Formula; System; Functional; Remark; Result
(0001) surface of β-Si3N4 with 6.0 NH2 nm⁻² and 6.0 NH nm⁻²; etch step (*N)2(*NH)Si(NH2) + HF(g) + H2O(g) → (*N)(*NH)SiF(NH2) + *NH + H2O(g) (HF breaking the Si-N back bond (to *N), with H2O as the proton's relay), in-plane supercell area: 1.50 nm2; ωB97M-V//r2SCAN+rVV10; not checked against measurements; "co-adsorption energy of both molecules before reaction (negative if bound) -1.31 eV; E_rxn, isolated reactants to isolated products 0.66 eV; most favorable ΔE_r among the sites examined, with reactants and products both at infinite separation -0.28 eV; reaction energy from the separated reactants to the adsorbed products, before desorption 0.14 eV"
α-quartz SiO2(10-10) with 7.6 vicinal silanols per nm²; "etch step (*O)2Si(OH)2 + H2O(g) + H2O(g) → (*O)Si(OH)3 + *OH + H2O(g) (H2O breaking the Si-O back bond, with a second H2O as the proton's relay; once the site has reacted with 1 H2O), 1.31 nm² cell"; rev-vdW-DF2//r2SCAN+rVV10; not checked against measurements; "co-adsorption energy of the two reactant molecules (negative if bound) -1.27 eV; E(separated products) − E(separated reactants) 0.27 eV; rxn energy (sep. reactants → sep. products, best site found) -0.31 eV; reaction energy from separated reactants to adsorbed products -0.18 eV"